{"formula": "a-In-Ga-O (cation ratio In:Ga = 1:2)", "case": "O atom (bonded to 2 In and 1 Ga; 2.89 Å from the defect) at interstitial H (charge -1; as H on metal; nearest metals Ga at 1.7 Å, In at 1.9 Å, Ga at 3.1 Å, Ga at 3.2 Å and In at 3.2 Å)", "xc": "DFT-r2SCAN", "remark": "not checked against measurements; a learned potential made the glass; usually not the lowest form at this charge; includes a lasting rearrangement of the glass; without the cell's charged background, about 0.2 eV higher per unit of positive charge; with the core hole its sign may differ", "initial-state O 1s binding-energy shift (relative to its element's mean in the defect-free film) [eV]": -0.77, "initial-state O 1s binding-energy shift (relative to the same atom without the defect) [eV]": -0.04}
{"formula": "H3PO4-mediated Si–O bond scission in the SiO2 model cluster Si(OH)F2-OSiH3 in water", "case": "4 further explicit waters, etchant at 1 mol/L, associative path", "xc": "r²SCAN-D4/SMD//B3LYP-D4", "remark": "this method missed its lab check", "Gibbs energy barrier at 25 °C (largest rise from the reactants or any minimum reached first) [kJ/mol]": 43.9, "log10 of the Eyring rate per bond in s⁻¹ (25 °C, 1 mol/L of etchant)": 5.1}
{"formula": "amorphous phase of GeSe", "case": "reaction Ge-Se + CH3OH → Ge-OCH3 + H-Se of one molecule with one Ge-Se bond, at one 2.36 Å bond picked for a low transition state, with the attacked Ge bonded to 4 Se, and the leaving Se to 2 Ge at an angle of 97° to the bond, before the molecule comes", "xc": "r²SCAN+rVV10", "remark": "a learned potential made the glass", "Bader charge of the attacked Ge [e]": 0.96, "Bader charge of the leaving Se [e]": -0.53}
{"formula": "adsorbate-free In2O3(111) in the bixbyite structure", "case": "Si atom (in Cl3Si; bonded to 3 Cl, and to O of the surface) of reacted SiCl4 (split into Cl3Si (on O) and Cl (on In)), coverage 0.56 per nm²", "xc": "r²SCAN on r²SCAN+rVV10 geometries", "remark": "other products may be lower", "Bader charge of Si (ground state) [e]": 2.98, "Bader charge of Si (with the core hole, counting its charge) [e]": 2.63, "adsorbate's gain of Bader electrons with the core hole (which overstates the charge transfer)": 0.30}
{"formula": "F at the bcc W Σ5 (210)[001] symmetric tilt GB", "case": "one solute atom per 0.90 nm²", "xc": "DFT-PBEsol", "remark": "only its sign in r2SCAN was checked against measurements", "Rice-Wang change in the work of separation per solute atom (negative if embrittling) (solute at its most stable site on either fracture surface) [eV]": -3.88}
{"formula": "the reaction ScCp2Cl* → Sc(cyclo[CCHCHCHCH])CpCl* + H* on Al/Sc-terminated Al3Sc(111) precovered with 10.3 Sc per nm²", "case": "2.03 nm² cell", "xc": "harmonic transition-state theory on r²SCAN+rVV10//rev-vdW-DF2", "remark": "the same calculation in rev-vdW-DF2 missed its lab check on clean surfaces' barriers; the surface itself rearranges; may be too fast, as any rise to the separated fragments isn't counted", "log10 of the reaction probability per collision from the gas (300 °C)": 0.0}
{"formula": "gaseous Ni(PH2)Cl", "xc": "PW6B95-D3(BJ)//ωB97X-D3(BJ)", "remark": "the singlet is spin-contaminated, so the true gap may be twice this", "energy of the singlet relative to the triplet [kJ/mol]": 25.4}
{"formula": "anatase TiO2 co-doped with 1 In and 1 Ta on Ti sites per 16 formula units", "case": "lowest arrangement found, stress-free", "xc": "DFT-PBEsol", "remark": "the same calculation in r2SCAN+rVV10 missed its lab check; the rutile cell can't hold a distortion that may lower it; these methods wrongly put other TiO2 phases below rutile", "energy relative to the rutile phase [meV per formula unit]": -40.9}
{"formula": "4H-SiC (P63mc) with Mg on 1.56% of the Si sites (7.6×10²⁰ cm⁻³)", "case": "periodic array of neutral dopants, site beside 4 C (quasi-cubic), at the undoped r2SCAN lattice, site symmetry 3m, no spin-orbit coupling", "xc": "HSE06 on r²SCAN geometries", "remark": "not checked against measurements; another form is close in energy, and other methods may prefer it", "band velocity relative to the undoped band's (corrected for the array's band folding, valence band, at the level that one hole per dopant would reach)": 0.91, "spectral weight kept by the unfolded band (valence band, at the level that one hole per dopant would reach) [%]": 78, "share of the band on Mg (valence band, at the level that one hole per dopant would reach) [%]": 0.7, "share of the band on the replaced atom before doping (valence band, at the level that one hole per dopant would reach) [%]": 0.4}
{"formula": "AlN (aluminum nitride)", "case": "Y dopant on an Al site adjacent to a Ge dopant on an Al site (Y_{Al}–Ge_{Al}), charge +1, atom: Ge with 4 N at 1.84 to 1.89 Å, part of the defect", "xc": "HSE06 ΔSCF on r²SCAN geometries", "remark": "such values missed their lab check", "core-level Ge 2p binding-energy shift (relative to Ge on Al's site at charge +1) [eV]": -0.09}
{"formula": "sphalerite-type AlN with In and Y occupying 16.7% and 16.7% of the cation sublattice, respectively", "case": "stress-free, one quasi-random Al32In8Y8N48 cell", "xc": "HSE06 on r²SCAN+rVV10 geometries", "remark": "not checked against measurements", "highest filled level relative to the wurtzite phase's (aligned at the anions) [eV]": -0.11, "lowest empty level relative to the wurtzite phase's (aligned at the anions) [eV]": -0.14}
{"formula": "bare Ir(111) facet", "case": "reaction NH2* → NH* + H* (ligand's decomposition on a metal; following NH3 → NH2* + H), 1.02 nm² cell", "xc": "r²SCAN+rVV10", "Bader charge of the reacting N atom at the transition state [e]": -0.98, "Bader charge of the reacting H atom at the transition state [e]": 0.15}
{"formula": "product complex of the vapor-phase ligand redistribution TaH3I2 + SiH4 → TaH4I + SiH3I", "case": "singlet", "xc": "r²SCAN-D4//ωB97X-D3(BJ)", "remark": "not checked against measurements", "enthalpy at 298 K relative to the separated reactants [kJ/mol]": 39.3}
{"formula": "carbon substituting for oxygen near the interface of amorphous HfO2 on amorphous InGaZnO4", "case": "6.7 Å into the amorphous InGaZnO4 from interface 1", "xc": "TASK", "remark": "one site in one model; one charge is only metastable; the glass itself may hold the carrier; a nearby site is lower; a lower state of another sort isn't counted; includes a wider rearrangement of the stack; the same calculation in HSE06 missed its lab check", "transition level above valence band of amorphous InGaZnO4 (+4/+3) [eV]": 3.24}
{"formula": "clean Al(110) surface after addition of 6.7 Cl/nm²", "case": "recoil ejection of Cl from the surface, kick along the outward normal to the Cl atom, which has 1 Cl-Al bond to the surface and is outermost, 0.90 nm² cell at 0 K", "xc": "r²SCAN+rVV10 on r²SCAN geometries", "remark": "the same calculation in r2SCAN missed its lab check on differences between elements' cohesive energies", "frozen-atom removal energy (to take neutral Cl far away with every atom frozen) [eV]": 3.83}
{"formula": "diamond-cubic Ge", "sg": "Fd-3m", "case": "Cd on Ge's site, in its lowest form at each charge", "xc": "DFT-HSE06", "transition level above the valence band top at a hydrostatic volume change of -1.5% (0/-1) [eV]": 0.082, "transition level above the valence band top at a hydrostatic volume change of +1.5% (0/-1) [eV]": 0.078, "transition level above the valence band top at -2% biaxial strain in the (001) plane in the most favourable orientation (0/-1) [eV]": 0.051, "transition level above the valence band top at +1% strain under uniaxial stress along [110] in the most favourable orientation (0/-1) [eV]": 0.058}